First-principles data

When La3FeAu (010) (C2/m) (d_slab = 5.7 Å) is calculated with HISS, the calculated band gap is 0.00 eV.
When Cu2CdSiTe4 (Fmm2) is calculated with GAM, the calculated band gap is 0.61 eV.
We ran HISS on Hf6InN (R-3) and found that its calculated band gap is 0.00 eV.
We ran HISS on the (110) surface of PdZn8 (I4/mmm) (11.5 Å film) and found that its calculated band gap is 0.00 eV.